Computed values

[r²SCAN+rVV10] Si(111), each top Si atom capped by one H, after adsorption of 2.6 HCl nm⁻², 1.15 nm² surface cell (remark: a rebuilt layer, which a real surface needn't reach; from a provisional projection): mean ICOHP of the intact back bonds to Si before the modification (surface Si bonded to 1 H of the added atoms) = -5.54 eV, mean ICOHP of the intact back bonds to Si after the modification (surface Si bonded to 1 H of the added atoms) = -5.62 eV